Calculated properties

crystal	space group	system	method	remark	result
LuScTe2BrCl	Pmm2	under biaxial strain of +1.5% in the (001) plane	PET-OMAD-S+D3(BJ) (machine-learned potential)	without LO-TO splitting	highest Γ-point phonon frequency 276 1/cm
Hf-Au compound HfAu2	P6/mmm	at the lattice parameters of HfCu2	DFT (r2SCAN)	-	mean nearest-neighbour (NN) spacing 2.569 angstrom; ⟨d⟩ from the Au site to its 3 NNs 2.439 angstrom